First-principles data

GaIn4N5 [R-3m] was studied in hybrid DFT (HSE06), where its effective mass of electrons equals 0.12 m_e. Within r2SCAN+D3(BJ), YClI2 [C2/m] is found to have an effective mass of electrons of 1.38 m_e. Within DFT (PBEsol), SnAg2Cl6 [R-3] (remark: doubtful: two programs disagree under PBEsol) is found to have an effective mass of electrons of 0.83 m_e. CsKNa2Se2 [P4mm] was studied in MGGAC, where its effective mass of electrons equals 0.32 m_e.